{"formula": "TaW2", "sg": "Fmmm", "case": "(001) surface, 20.3 Å film", "xc": "DFT-r2SCAN", "E_vac − E_F [eV]": 4.9}